Simulation summary

With PBEsol, we obtain for cubic Ag1 Bi1 Sr2 (No. 225) an energy relative to the P4/mmm (form 1) structure of -100.2 meV/atom.